Simulation summary

Crystal; System; Functional; Remark; Decadic logarithm of the reactive sticking coefficient at 300 °C in the absence of blocking by the layer
the reaction Mo(PhMe)2* → Mo(cyclo[C(CH2)CHCHCHCHCH])(PhMe)* + H* on Mo(110) precovered with 9.1 CO per nm²; 1.75 nm² cell; harmonic transition-state theory on optB88-vdW//rev-vdW-DF2; "the same calculation in rev-vdW-DF2 missed its lab check on clean surfaces' barriers; any barrier to entering the layer is left out; may be too fast, as any rise to the separated fragments isn't counted"; 0.0